First-principles data

We ran r2SCAN+rVV10 on Mg3In2Te4 [P-3m1] and found that its average volume per atom is 33.1 Å³/atom.

We ran LDA on In2WO6 [P42/mnm] and found that its average volume per atom is 12.0 Å³/atom.